Calculated properties

With ωB97X-D3(BJ), we obtain for the transition state of the gas-phase protolysis SnH(CH3)3 + H2 → SnH2(CH3)2 + CH4 (singlet path) a r_Sn–C (breaking bond) of 2.44 Å, a bond order (Mayer) of the Sn–C bond undergoing cleavage of 0.47, a length of the breaking H–H bond of 1.15 Å, a MBO(H–H) for the bond being broken of 0.38, a Sn-H distance (forming bond) of 2.11 Å and a Sn–H Mayer bond order (forming bond) of 0.36.

With ωB97X-D3(BJ), we obtain for the gas-phase ligand exchange SnH(CH3)3 + AlH3 → SnH2(CH3)2 + AlH2(CH3) a d(Sn-C) for the reacting bond of reactant 1 of 2.13 Å, a Mayer's bond order for the reacting tin-carbon bond in the first-listed reactant of 1.03, a Hirshfeld charge of Sn in the first reactant of 0.47 e, a separation between the Al and H atoms of the second reactant's reacting bond of 1.59 Å, a Mayer's bond order for the reacting aluminum-hydrogen bond in the second-listed reactant of 0.95 and an Al Hirshfeld charge (reactant 2) of 0.49 e.